Computed values

a shorted capacitor of tetragonal (P4mm) PbTiO3 (001) between Ru-ended RuAl(001) electrodes (17 cation planes thick, ending in PbO, CsCl-type RuAl strained to fit the film, abrupt single-domain model, planes counted from the interface that the polarization points away from) was studied in r2SCAN+rVV10 (remark: not checked against measurements; the electrode is strained by up to 8.0%), where its out-of-plane polar cation-anion offset in cation plane 13 equals 0.50 Å, its out-of-plane polar cation-anion offset in cation plane 14 equals 0.36 Å, its out-of-plane polar cation-anion offset in cation plane 15 equals 0.50 Å, its out-of-plane polar cation-anion offset in cation plane 16 equals 0.37 Å and its out-of-plane polar cation-anion offset in cation plane 17 equals 0.47 Å.
Within DFT-HSE06, CuAu-type IrNb (remark: not checked against measurements; the lattice has imaginary phonons at 295 K in one or more functionals) is found to have a product ρλ of resistivity and mean free path (constant mean free path, along a) of 5.86 ×10⁻¹⁶ Ω m², a product ρλ of resistivity and mean free path (constant mean free path, along c) of 6.34 ×10⁻¹⁶ Ω m² and a product ρλ of resistivity and mean free path (constant mean free path, averaged over directions) of 6.01 ×10⁻¹⁶ Ω m².